(110)-oriented Sr4RhAg2 surface in No. 12, 8.8 Å film by SOGGA (remark: doubtful: it includes the strain energy of another functional's geometry) => surface energy σ 0.6 J/m^2